Computed values

amorphous In-Ga-O with In:Ga = 3:1, In atom (bonded to 5 O; to 6 O without the defect; 2.33 Å from the defect) at an O vacancy (charge +2; the missing O was bonded to 3 In and 1 Ga; nearest metals In at 2.2 Å, Ga at 2.2 Å, In at 2.3 Å, In at 2.5 Å and In at 3.3 Å) / r2SCAN meta-GGA (remark: not checked against measurements; a learned potential made the glass; the structure isn't a minimum in HSE06; without the cell's charged background, about 0.2 eV higher per unit of positive charge; with the core hole its sign may differ) / In 1s XPS binding energy shift (initial-state approximation) referenced to the mean of all In sites in the defect-free film: 0.42 eV / ΔEB(In 1s, initial state) with respect to the same site in the defect-free cell: 0.46 eV
baddeleyite-type HfO2, barium replacing hafnium paired with fluorine replacing oxygen, O site with Hf coordination number 3 and average bond distance 2.08 Å, supercell moment 1 μB for charge +2, 0 μB for charge +1 / HSE06 hybrid DFT / ΔQ in the one-dimensional configuration coordinate diagram (+2/+1): 3.62 amu^½ Å / peak atomic displacement for the +2/+1 charge-state pair: 0.21 Å
HfSiO4 in I41/amd, Ag on Si's site / HSE06 hybrid DFT (remark: a further charge may be stable) / upper limit of the stable charge-state range: 1 e / lowest charge state that is stable: -3 e
am-SiO2 with 4.1 F per nm² of surface, etch step (*O)SiF3 + F(g) → *O• + SiF4(g) (F• breaking the last Si-O back bond, from the Si side; once the site has reacted with 1 HF), Si site with initial d(Si–F) = 1.56, 1.56, 1.57 Å and d(Si–O) = 1.60 Å, 1.45 nm² supercell / r2SCAN+rVV10 (remark: one patch of a glass that a learned potential made; one site of one small amorphous model; the surface is metastable, as it has a lower form) / ZPE(TS) − ZPE(adsorbed state): 0.00 eV / difference in zero-point vibrational energy between the transition state and the separated reactants: 0.01 eV / ZPE correction to E_ads before reaction: 0.02 eV / zero-point vibrational energy correction to the overall reaction energy, separated reactants to separated products: 0.00 eV
amorphous In-Ga oxide (In:Ga = 2:1), O atom (bonded to 2 In and 1 Ga at 1.86 to 2.12 Å), defect-free, quenched sample 7 / r2SCAN meta-GGA (remark: such values missed their lab check; a learned potential made the glass) / C_Q(¹⁷O): 4.24 MHz / EFG asymmetry parameter η: 0.57
AlH(CH3)2(ads) → Al(CH3)2(ads) + H(ads) on Al3Ti(110) (Al termination, I precoverage 6.4 nm⁻²), 1.4 nm² surface supercell / harmonic transition-state theory on r2SCAN+rVV10//rev-vdW-DF2 (remark: the same calculation in rev-vdW-DF2 missed its lab check on clean surfaces' barriers; the layer has a lower arrangement that the search missed; the barrier may be far too high, as the path may not begin at the reactant's lowest pose; counts from the reactant's rearranged layer; the top may be too high, as its layer is in a higher form than the reactant's; any barrier to entering the layer is left out) / log10 of the reactive sticking coefficient at 300 °C, neglecting site blocking by the layer: 0.0
Si(100)-2×1 surface saturated with H–Si–Si–OH dimers, all oriented the same way within a row, O atom (in CH2O; bonded to C, and to Si of the surface) of reacted HCHO (inserted into a surface Si-Si bond), 0.85 nm⁻² coverage / HSE06 ΔSCF on r2SCAN+rVV10 geometries (remark: not checked against measurements; the surface is metastable, as it has a lower form; other products may be lower) / O 1s core-electron binding energy shift (ΔCEBE) relative to O bound to C in an isolated HCHO molecule: -3.20 eV
bare Cu(100), Ru atom (bonded to H and 6 C, and to 4 Cu of the surface) of intact adsorbed Ru(EtCp)2, coverage 0.99 per nm² / r2SCAN ΔSCF on r2SCAN+rVV10 geometries (remark: not checked against measurements; partly dissociated, with a bond stretched by over 18%; less sure for a transition metal in a compound) / core-level Ru 3d5/2 binding-energy shift (relative to Ru bonded to 10 C in gaseous Ru(EtCp)2, after adding the adsorbate-free surface's work function): -1.25 eV / initial-state part of the Ru 3d5/2 shift (relative to Ru bonded to 10 C in gaseous Ru(EtCp)2, after adding the adsorbate-free surface's work function): 1.66 eV / final-state (screening) part of the Ru 3d5/2 shift (relative to Ru bonded to 10 C in gaseous Ru(EtCp)2, after adding the adsorbate-free surface's work function): -2.91 eV
bare β-Si3N4(0001), C atom (in C8H19N2Si; bonded to 3 H and C; one of 6 alike) of reacted SiH2(NHtBu)2 (split into C8H19N2Si (on N and Si), H (on Si) and 2 × H (on N)), coverage 0.67 per nm² / HSE06 ΔSCF on r2SCAN+rVV10 geometries (remark: not checked against measurements; the surface is metastable, as it has a lower form; other products may be lower) / core-level C 1s binding-energy shift (relative to C bonded to 3 H and C in gaseous SiH2(NHtBu)2): -0.34 eV
short-circuited W(110)/wurtzite Zn0.67Mg0.33O(0001)/W(110) capacitor, 8 cation planes thick, ordered alloy with zigzag chains of the minority cation, bcc W strained to the film, single domain / RPBE on r2SCAN+rVV10 geometries (remark: the same calculation in r2SCAN+rVV10 missed its lab check; the electrode is strained by up to 5.7%; an interface reacted; carriers spilled into the film in r2SCAN+rVV10, so barriers and fields reflect a pinned band edge, not the interface; includes any change in the interface's bonding) / change in electron Schottky barrier height on polarization reversal (P away from minus toward the electrode): -0.64 eV
H2O2 on Cl-precovered Ir(111) (7.8 Cl/nm²), 1.03 nm² surface supercell / optB88-vdW//rev-vdW-DF2 (remark: the same calculation in rev-vdW-DF2 missed its lab check on clean surfaces; the layer rearranges into a higher form than its reference, and a lower one may exist; the search may have missed a lower arrangement of the layer) / E_ads (negative if bound): -0.66 eV / adsorption energy difference from the bare surface (positive if weaker): 0.00 eV
perovskite CaTiO3 with 1 C for Ti in 8 formula units, stress-free, space group P1, pseudocubic axes a ≤ b ≤ c / r2SCAN+rVV10 (remark: not checked against measurements; the cell is polar, so this may be a frozen ferroelectric's response; includes local shifts around the defects) / ionic polarisation using formal charges: 27.5 μC/cm2